We ran DFT (r2SCAN) on GeTiZr (No. 129) and found that its ΔE$_{f}$ is -0.84 eV per atom.

We ran DFT (r2SCAN) on W9InAs2 (P4/mmm) and found that its ΔE$_{f}$ is 0.04 eV per atom.